## MoSnO<sub>4</sub> (#65), under +2.4% shear between [010] and [100]
DFT (PBEsol) results
net magnetization: 0.00 μB/atom

## CrSeTe (#156)
DFT (PBEsol) results
net magnetization: 0.78 μB/atom

## KTiHf<sub>2</sub>O<sub>6</sub> (#225)
DFT (PBE) results
net magnetization: 0.10 μB/atom

## Cr<sub>3</sub>SbO<sub>7</sub> (#160)
PBE+U results
net magnetization: 0.82 μB/atom

## CuMnSb (#119), ε<sub>biax</sub> = -1% in the (100) plane
rev-vdW-DF2 results
net magnetization: 0.00 μB/atom

## MnFe2Co4Ni5 (Pmmm), +2.4% uniaxial strain along [001]
DFT (LDA) results
net magnetization: 1.26 μB/atom

## Na4Cr5O12 (P-3)
DFT (r2SCAN) results
net magnetization: 0.48 μB/atom

## Cr<sub>4</sub>OS<sub>3</sub>Cl<sub>4</sub> (#25)
LDA+U results
net magnetization: 1.00 μB/atom

## La<sub>2</sub>NiSnO<sub>6</sub> (#225), pressure: 10 GPa
hybrid DFT (HSE06) results
net magnetization: 0.20 μB/atom

## CoCuAl<sub>2</sub> (#160)
DFT (r2SCAN) results
net magnetization: 0.38 μB/atom

## Ca<sub>6</sub>Y<sub>2</sub>Co<sub>4</sub>O<sub>15</sub> (#5)
DFT (r2SCAN) results
net magnetization: 0.00 μB/atom

## CaNi<sub>2</sub>B<sub>2</sub>O<sub>7</sub> (#167)
DFT (r2SCAN) results
net magnetization: 0.00 μB/atom

## MnVO<sub>2</sub>S<sub>2</sub> (#6), pressure: 8 GPa
DFT (PBEsol) results
net magnetization: 0.37 μB/atom

## K<sub>2</sub>ZnMn<sub>2</sub>O<sub>6</sub> (#20)
PBE+U results
net magnetization: 0.55 μB/atom

## RuCo<sub>3</sub>Si<sub>4</sub> (#146), uniaxial [1-100] strain of -0.5%
revPBE results
net magnetization: 0.11 μB/atom

## Ca<sub>2</sub>FeO<sub>2</sub>Cl<sub>2</sub> (#139)
DFT (r2SCAN) results
net magnetization: 0.52 μB/atom